Calculated properties

Q: What does SevenNet-0 (machine-learned potential) give for Zr4MgSiC2 in P-6m2 (remark: without LO-TO splitting)?
A: The highest zone-center phonon is 488 cm-1.